HSE06 predicts that SrTeO4 (C2/c) has a computed widest DOS gap near the Fermi level E_F of 3.556 eV.
PBEsol+DMFT predicts that the (110) facet of NiTeO4 (#74) (4.3 Å thick film) (remark: not the ground state) has a largest persistent d-electron local moment in the paramagnet of 1.886 Bohr magnetons and a maximum instantaneous local moment of a d shell of 1.921 Bohr magnetons.